gas-phase ligand exchange Pt(CH3)3Cp + Al(CH3)3 → Pt(CH3)4 + Al(CH3)2Cp by ωB97X-D3(BJ) → activation entropy ΔS‡ at 298 K and 1 bar for the singlet pathway from isolated reactants -211.8 J/(mol K), zero-point vibrational energy contribution to the enthalpy of activation from separated reactants along the singlet path 8.6 kJ mol⁻¹
aqueous cleavage of the Sn-O bond of Sn(OH)3-OZn(OH)(H2O)2 (a cluster model of an oxide of In, Ga, Zn or Sn, such as IGZO or ITO) by H2O2 (keeping its O-O bond), 3 further explicit waters, etchant at 1 mol/L, a path on which the metal first binds the new group by ωB97M-V/SMD//B3LYP-D4 (remark: this method missed its lab check; includes the metal's uptake of water; the metal may hold too few waters; forms with a further bridge, which can be much lower, were left out) → ΔG(separated reactants → reactant complex) at 25 °C -103.0 kJ mol⁻¹, Gibbs energy of activation Δ‡G for TS1 measured from the isolated reactants (formation of the Sn-O bond, 25 °C) -60.6 kJ mol⁻¹, free-energy difference at 25 °C (first intermediate, with the bond intact and a non-water entering group attached to the metal, minus separated reactants) -83.8 kJ mol⁻¹, ΔG‡ of TS2 (2 H transfers) measured from the separated reactants at 25 °C -68.6 kJ mol⁻¹, free energy of intermediate 2, with the bond unbroken and a new non-aqua ligand on the metal centre, relative to the isolated reactants at 25 °C -103.1 kJ mol⁻¹, relative Gibbs energy of TS3 (Sn-O scission, 25 °C, separated reactants = 0) -51.8 kJ mol⁻¹
isolated Cu adatom on Ag(111) at an A step (square microfacet) by transition-state theory on PBEsol with r2SCAN+rVV10's prefactor (remark: the same calculation in r2SCAN+rVV10 missed its lab check on barriers) → terrace hopping rate per path at 25 °C 6.1e+10 s⁻¹
amorphous In-Zn oxide (In:Zn = 1:3), In atom (bonded to 5 O; 3.81 Å from the defect) at interstitial H (charge -1; as a hydroxyl; nearest metals Zn at 2.3 Å, Zn at 2.4 Å, Zn at 2.5 Å, Zn at 2.5 Å and Zn at 2.5 Å) by HSE06 on r2SCAN geometries (remark: such values missed their lab check, which had only other elements; a learned potential made the glass; it may ionize in a larger cell; metals trap two of the electrons, and in HSE06 such forms are almost never as stable as charge +1) → quadrupole coupling constant C_Q of ¹¹⁵In 180 MHz
isolated Ir adatom on Pt(111) at an A step (square microfacet) by r2SCAN+rVV10 (remark: functionals disagree on its spin; the slab's magnetism may be an artefact) → total-energy difference, adatom at the base of the step minus adatom on the terrace -1.449 eV
hydroxylated monoclinic HfO2(001), with 7.6 bridging OH per nm², Cl atom (bonded to Al, and to Hf of the surface) of intact adsorbed AlCl3, coverage 0.95 per nm² by r2SCAN+rVV10 (remark: at best metastable, as a reacted form is lower) → Cl-Al bond distance 2.18 angstrom, interatomic distance of the Cl-Hf bond (adsorbate to substrate) 2.89 angstrom, height h above the top non-H atom of the adsorbate-free slab 1.6 angstrom
tetragonal (P42/nmc) phase of HfO2 doped with Gd on 12.5% of cation sites, with 3.12% of the O sites vacant for charge compensation, clamped to the polar phase's (111) plane at 0% biaxial strain, in its own lowest orientation, one quasi-random Hf28Gd4O62 cell by r2SCAN+rVV10 (remark: the tetragonal cell is distorted, and is tetragonal only on average) → average QTAIM atomic charge of Gd 2.22 e, average QTAIM atomic charge of Hf 2.73 e, average QTAIM atomic charge of O -1.38 e
tetragonal Ta4N5 in I4/m, Pt at the N position (PtN), the lowest of the inequivalent sites by DFT (r2SCAN) (remark: not checked against measurements) → solution energy of Pt relative to bulk Pt and N2 3.91 eV
amorphous In-Ga-Zn oxide (In:Ga:Zn = 2:3:1), O atom (bonded to 2 In and 1 Ga; 2.73 Å from the defect) at an O vacancy with one H 5.5 Å away (charge +1; as H on metal; the missing O was bonded to 1 In and 2 Ga; the metals nearest to the vacant site are Ga at 1.8 Å, Ga at 2.1 Å, In at 2.3 Å, Ga at 2.8 Å and Ga at 3.3 Å) by LAK on r2SCAN geometries (remark: such values missed their lab check; a learned potential made the glass) → nuclear quadrupole coupling constant C_Q of ¹⁷O 4.17 MHz
saturated AlN(10-10) with one Al–NH2 bond per topmost Al and one N–H bond per topmost N, band of the symmetric N-H stretch of weakly hydrogen-bonded NH2 bonded to Al (2 modes per cell) at the reacting site before the step N-H* + N-Hf(NH2)3* → (N)2Hf(NH2)2* + NH3 (earlier: HfCl4 binds at N-H and loses Cl as HCl, then NH3 replaces the grafted group's Cl with NH2, releasing HCl (three times)), 0.9 nm² cell by r2SCAN+rVV10 → lowest harmonic frequency in the band 3460 cm^-1, max. harmonic freq. in the band 3490 cm^-1
bare (001) face of GaAs with the β-type centered (4×4) reconstruction, reaction Te(C2H5)2(g) → TeC2H5* + C2H5* (dissociative adsorption) at the two atoms of one dimer (bare As and bare As), the dimer is the middle one of its block, 1.28 nm² cell by transition-state theory on HSE06-D3(BJ)//r2SCAN+rVV10 (remark: r2SCAN+rVV10 missed its lab check on barriers) → log₁₀ of the first-order rate constant for reaction from the adsorbed state, in s⁻¹, at 400 °C 1.0, log₁₀ of the first-order rate constant for reaction from the adsorbed state, in s⁻¹, at 550 °C 3.7, log₁₀ of the first-order rate constant for reaction from the adsorbed state, in s⁻¹, at 700 °C 5.5
HfZrO4 in Pc, Mg on Hf's site next to interstitial H, polar orthorhombic phase, Hf and Zr in alternate (001) planes, charge 0, spin 1/2, about C1 symmetry, nucleus: O with 1 Hf at 2.00 Å, 1 Zr at 2.10 Å and 1 Mg at 2.13 Å, 2.65 Å from the atom with the most spin by hybrid DFT (HSE06) (remark: this charge is never the stable one) → isotropic ¹⁷O HFCC -8.64 MHz, A_dip(¹⁷O) (A∥ = A_iso + 2A_dip) -7.69 MHz, quadrupolar coupling constant χ of oxygen-17 -0.99 MHz, η 0.74, Voronoi spin population of the atom 0.043 electrons, s-orbital spin population in the atom's PAW sphere 0.001 electrons
regular Ge-Ge bond with added N near the interface of GeO2 on Ge(001), 1.1 Å into the Ge from interface 1 by hybrid DFT (HSE06) (remark: one site in one model; the defect moves or rebonds away from this site; a nearby site is lower; a lower state of another sort isn't counted; includes a wider rearrangement of the stack; this method missed its lab check) → Fermi energy relative to the Ge VBM at which charge states +1 and -1 are equally stable 0.40 eV
gas-phase protolysis MoHCp2F + HF → MoCp2F2 + H2 by PBE0-D3(BJ)//ωB97X-D3(BJ) (remark: the same calculation in ωB97M-V missed its lab check on activation energies) → ΔH‡ (298 K, singlet path, vs. separated reactants) 178.8 kJ mol⁻¹
cubic ordered In0.25Al0.75P in P-43m, Sr at the In position (SrIn), an ordered alloy by DD-RSH-CAM (remark: a charge may not be stable; a further charge may be stable; this method missed its lab check) → q_max (stable charge states) 3 e
cubic IrAl in Pm-3m, randomly distributed substitutional Ti on Al sites, 11.8 per 100 lattice sites, or 24% of the Al sites by DFT (PBEsol) (remark: a cell changed shape, which a film might not allow) → Fermi-level DOS per atom 0.27 states/(eV atom)